Simulation summary

monoclinic Hf0.5Zr0.5O2, space group P21/c, doped with erbium (6.25% of cation sites) and containing 1.56% compensating oxygen vacancies, in-plane lattice fixed to the polar phase's (111) plane at +2% biaxial strain, most stable orientation of this phase, one Hf15Zr15Er2O63 special quasirandom structure | r²SCAN+rVV10 | effective coordination number of Er: 6.8 | mean bond length of Er: 2.256 Å | effective coordination number of Hf: 6.6 | mean bond length of Hf: 2.121 Å | effective coordination number of Zr: 6.6 | mean bond length of Zr: 2.135 Å
tetragonal (P42/nmc) Hf0.5Zr0.5O2:Er with Er at a cation-site fraction of 6.25% and compensating V_O at an O-site fraction of 1.56%, cell and ions relaxed to zero stress, single Hf15Zr15Er2O63 SQS cell | r²SCAN+rVV10 | effective coordination number of Er: 7.7 | mean bond length of Er: 2.307 Å | effective coordination number of Hf: 6.6 | mean bond length of Hf: 2.138 Å | effective coordination number of Zr: 6.9 | mean bond length of Zr: 2.162 Å
orthorhombic antipolar HfO2 (space group No. 61, Pbca) containing erbium on 18.8% of its cation sites and charge-balancing oxygen vacancies on 4.69% of its O sites, cell and ions relaxed to zero stress, single Hf26Er6O61 SQS cell | r²SCAN+rVV10 (remark: a more distorted form of the stress-free antipolar phase is lower) | effective coordination number of Er: 6.6 | mean bond length of Er: 2.273 Å | effective coordination number of Hf: 6.5 | mean bond length of Hf: 2.123 Å | effective coordination number of O: 3.4 | mean bond length of O: 2.142 Å
monoclinic HfO2, space group P21/c, doped with erbium (6.25% of cation sites) and containing 1.56% compensating oxygen vacancies, in-plane lattice fixed to the polar phase's (001) plane at 0% biaxial strain, most stable orientation of this phase, one Hf30Er2O63 special quasirandom structure | r²SCAN+rVV10 | effective coordination number of Er: 6.8 | mean bond length of Er: 2.252 Å | effective coordination number of Hf: 6.6 | mean bond length of Hf: 2.121 Å | effective coordination number of O: 3.4 | mean bond length of O: 2.127 Å